DFT results

TaI5 + HCOOH → Ta(HCOO)I4 + HI (gas-phase protonolysis); PW6B95-D3(BJ)//ωB97X-D3(BJ) (remark: the same calculation in ωB97M-V missed its lab check on transition metals' reaction enthalpies); Δ_rH(298 K) -16.7 kJ/mol
Al(N(CH3)2)3I* → Al(N(CH3)2)3* + I* on the Al-terminated γ-TiAl(110) surface; rev-vdW-DF2 (remark: this method puts whole depositions too far uphill); reaction energy at infinite separation of the adsorbed species -0.16 eV
B/P co-doped amorphous silica (3 B and 2 P per 14 Si, Si28B6P4O75 supercell), reaction B-O + HCl → B-Cl + H-O of one molecule with one B-O bond, at one 1.36 Å bond picked as typical, with the attacked B bonded to 3 O, and the leaving O to 1 B and 1 Si at an angle of 137° to the bond; transition-state theory on r2SCAN+rVV10 (remark: not checked against measurements; the glass is a bond-switching model; the attacked bond doesn't fully break; no tunnelling or back reaction); log₁₀ A (pre-exponential factor A in s⁻¹, with zero-point correction, 900 °C) 13.1
bare a-InGaZnO4 surface, N atom (in C6H18N3Si; bonded to 2 C and Si, and to Zn of the surface) of reacted SiH(NMe2)3 (split into C6H18N3Si (on O and Zn) and H (on Ga)), coverage 0.86 per nm²; r2SCAN on r2SCAN+rVV10 geometries (remark: one small patch, and a learned potential made the glass; other products may be lower); net Bader charge of the nitrogen atom in the ground state -1.42 e; atoms-in-molecules (AIM) charge on N with the core vacancy present and its charge counted -1.28 e; number of electrons gained by the adsorbate on core-hole formation from Bader analysis, which overestimates the charge transfer 0.20